DFT results

When initially clean Pt(111) after adsorption of 7.5 O atoms per nm² (simulation cell with a 0.80 nm² cross-section parallel to the surface) is calculated with r2SCAN+rVV10 (remark: a rebuilt layer, which a real surface needn't reach; from a provisional projection; r2SCAN+rVV10's magnetism here may be an artefact), the initial (pre-modification) average ICOHP of the surviving Pt–Pt back bonds of a lifted surface Pt that gains 4 O from the added atoms is -1.17 eV and the ⟨ICOHP⟩ of intact backbonds to Pt after modification (lifted surface Pt bound to 4 added O) is -0.16 eV.